{"formula": "SnInO3", "sg": "P-31m", "xc": "DFT (r2SCAN)", "formation energy from the elements [eV atom⁻¹]": -1.69}
{"formula": "Sc2SnTe4", "sg": "C2/m", "xc": "DFT (r2SCAN)", "EPC constant λ at a p-type doping level of 0.05 holes/atom (r2SCAN)": 0.222, "logarithmic average phonon frequency ω_log at 0.05 holes per atom in r2SCAN [meV]": 9.9, "superconducting critical temperature T_c at a hole doping of 0.05 per atom (anisotropic theory, r2SCAN) [K]": 0.0, "r2SCAN superconducting transition temperature at a doping of 0.05 holes per atom [K]": 0.0}
{"formula": "Sc4BiTe3", "sg": "I4/mmm", "xc": "r²SCAN+rVV10, from the optical spectrum", "free-carrier plasma frequency ω_p [eV]": 4.17}
{"formula": "Mg3Y2", "sg": "I4/mmm", "xc": "DFT (r2SCAN)", "magnetization M [μ_B/atom]": 0.00}
{"formula": "LiNbO3-type TaLiO3", "xc": "r²SCAN with the gap of HSE06, with independent particles", "thin-film extinction coefficient (k) at λ = 365 nm": 0.00, "film refractive index at 365 nm": 2.22}
{"formula": "SmCo3B2", "sg": "P6/mmm", "xc": "DFT (r2SCAN)", "crystal density [g/cm3]": 8.76, "decomposition energy (negative if stable) [meV/atom]": 55, "density of states at the Fermi level [per eV per atom]": 0.34}
{"formula": "RhAsS", "sg": "P213", "expt.": "RhAsS (pyrite-type derivative): density 7.22 g/cm³ (298 K, X-ray density)", "xc": "DFT (r2SCAN)", "crystal density [g/cm3]": 7.11, "decomposition energy (negative if stable) [meV/atom]": 7, "cohesive energy (E_coh) [eV atom⁻¹]": 4.48}
{"formula": "SnTi2CaO6", "sg": "Pmn2_1", "xc": "hybrid DFT (HSE06)", "formation energy from the elements [eV atom⁻¹]": -2.75}
{"formula": "Al6RhGd2Si4", "sg": "R-3m", "xc": "DFT (r2SCAN)", "G [GPa]": 51, "elastic modulus [GPa]": 129}
{"formula": "Ti4TaOs", "sg": "C2/m", "case": "(21-1) surface", "xc": "DFT (r2SCAN)", "WF [eV]": 3.61}
{"formula": "Fe3Ga2P4O16", "sg": "P-1", "xc": "r²SCAN+U", "remark": "the magnetic order is undecided", "magnetization M [μ_B/atom]": 0.16}
{"formula": "Co3Fe2Mn", "sg": "P-3m1", "xc": "DFT (r2SCAN)", "crystal density [g/cm3]": 8.27, "decomposition energy (negative if stable) [meV/atom]": 0, "cohesive energy (E_coh) [eV atom⁻¹]": 4.68, "density of states at the Fermi level [per eV per atom]": 0.15}
{"formula": "Zr2CO", "sg": "C2/c", "xc": "anisotropic Eliashberg theory in r²SCAN", "T_c (anisotropic Eliashberg, r2SCAN) [K]": 2.9}
{"formula": "spinel Ti2MnO4", "xc": "DFT (r2SCAN)", "maximum local magnetic moment [μ_B]": 3.87, "μ_0M_s [T]": 0.45, "energy change from FM to the most stable non-FM ordering [meV per magnetic atom]": 13}
{"formula": "SnCa6O8", "sg": "Fm-3m", "xc": "Boltzmann equation in the hybrid HSE06", "relative coherence contribution to the lattice thermal conductivity at room temperature (BTE, HSE06) [%]": 4.96, "lattice thermal conductivity anisotropy ratio κ_max/κ_min at room temperature (BTE, HSE06)": 1.00, "κ_L along the lowest-κ direction at room temperature (HSE06, BTE) [W m⁻¹ K⁻¹]": 8.09, "average fractional linewidth Γ/ω at room temperature from the HSE06 phonon BTE [%]": 1.74, "HSE06-BTE ⟨κ_l⟩ at room temperature [W m⁻¹ K⁻¹]": 8.09, "directionally averaged HSE06 κ_L at room temperature with 20 nm grains [W m⁻¹ K⁻¹]": 3.14}
{"formula": "Mo2Ca5N7", "sg": "P-1", "xc": "DFT (r2SCAN)", "bulk modulus [GPa]": 85}